Calculated properties

MS-B86bl run on Ru2Sr2CP2 in C2/m (remark: doubtful: it includes the strain energy of another functional's geometry) finished: formation enthalpy = -0.64 eV atom⁻¹
PET-OMAD-S (machine-learned potential) run on ordered Cd0.5Mg0.5S0.25Se0.75 in P3m1 finished: formation enthalpy = -0.91 eV atom⁻¹
DFT (r2SCAN) run on PtMoGe in Pnma finished: formation enthalpy = -0.17 eV atom⁻¹
r²SCAN+SOC run on AlLuC in Cmcm (remark: doubtful: it includes the strain energy of another functional's geometry) finished: formation enthalpy = -0.61 eV atom⁻¹
PET-OMAD-S (machine-learned potential) run on Zn4RhIrCa2 in Amm2 finished: formation enthalpy = -0.36 eV atom⁻¹
mBEEF run on Ac2HfN2S2 in I4/mmm finished: formation enthalpy = -2.09 eV atom⁻¹
PET-OMAD-S (machine-learned potential) run on Pt2RhRu5 in P3m1 finished: formation enthalpy = 0.02 eV atom⁻¹
TPSS run on Sn6Pd in P4/mmm (remark: doubtful: it includes the strain energy of another functional's geometry) finished: formation enthalpy = -0.16 eV atom⁻¹
DFT (LDA) run on SnWS2Se2 in C2/m (remark: doubtful: it includes the strain energy of another functional's geometry) finished: formation enthalpy = -0.39 eV atom⁻¹
PBEsol+D3(BJ) run on C2H5F6N2Sb in P21/c (remark: doubtful: it includes the strain energy of another functional's geometry) finished: formation enthalpy = -1.21 eV atom⁻¹
hybrid DFT (HSE06) run on K2TeAt6 in I4/m finished: formation enthalpy = -1.05 eV atom⁻¹
MS-PBEl run on MnAg3F7 in Cm (remark: doubtful: it includes the strain energy of another functional's geometry) finished: formation enthalpy = -1.54 eV atom⁻¹
PET-OMAD-S (machine-learned potential) run on Al3N2P in Cmc21 finished: formation enthalpy = -1.06 eV atom⁻¹
PET-OMat-S (machine-learned potential) run on MgHg5S3Se3 in P3m1 finished: formation enthalpy = -0.34 eV atom⁻¹
hybrid DFT (HSE06) run on Cd3PbS3Se in R3m finished: formation enthalpy = -0.63 eV atom⁻¹
PET-OMAD-S (machine-learned potential) run on NbZr2Ru4Ge2Si2 in Immm finished: formation enthalpy = -0.68 eV atom⁻¹
r²SCAN-L run on Ge3SiC2 in Cm (remark: doubtful: it includes the strain energy of another functional's geometry) finished: formation enthalpy = 0.43 eV atom⁻¹
PET-MAD-S 1.6+D3(BJ) (machine-learned potential) run on BiIn4Ag2SbSe4 in C222 finished: formation enthalpy = -0.33 eV atom⁻¹
PET-MAD-S 1.6 (machine-learned potential) run on RhTlCs2F6 in Fm-3m finished: formation enthalpy = -2.43 eV atom⁻¹
DFT (r2SCAN) run on CoLaSi in P4/nmm finished: formation enthalpy = -0.65 eV atom⁻¹
optB88-vdW run on ordered CaI1.5Br0.5 in P-3m1 finished: formation enthalpy = -1.92 eV atom⁻¹
DFT (PBEsol) run on NiCuBa4F12 in C2/m (remark: doubtful) finished: formation enthalpy = -3.10 eV atom⁻¹
r²SCAN+D3(BJ) run on AlPTe2Se2 in P1 finished: formation enthalpy = -0.27 eV atom⁻¹
SCAN run on Ta2Sc3N5O2 in I4/mmm (remark: doubtful: it includes the strain energy of another functional's geometry) finished: formation enthalpy = -1.80 eV atom⁻¹